Calculated properties

## m-HfO₂(1̄11) surface, modified from bare by replacing O with 2 Br (3.1 nm⁻²), recoil ejection of HfBr from the surface, kick along the outward normal to the group HfBr as a whole with ligands that it shared with its neighbours, which has 4 Hf-O, 1 Hf-Br and 1 Br-Hf bonds to the surface and whose Hf lies 2.50 Å below the highest atom, 1.31 nm² cell at 0 K
r2SCAN results
mean Bader charge on the bonded Br neighbors before the kick: -0.64 e
mean Bader charge on the bonded Hf neighbors before the kick: 2.58 e
mean Bader charge on the bonded O neighbors before the kick: -1.30 e